Computed values

Formula; Case; Functional; Remark; IE of occupied level 1, numbered from the top with degenerate levels merged [eV]; IE of occupied level 2, numbered from the top with degenerate levels merged [eV]; IE of occupied level 3, numbered from the top with degenerate levels merged [eV]; IE of occupied level 4, numbered from the top with degenerate levels merged [eV]; IE of occupied level 5, numbered from the top with degenerate levels merged [eV]; IE of occupied level 6, numbered from the top with degenerate levels merged [eV]
gaseous ScCl2Br; name: bromodichloroscandium; G0W0@ωB97X-D3(BJ)//ωB97X-D3(BJ); not checked against measurements; 11.2; 12.0; 12.2; 12.4; 12.9; 13.4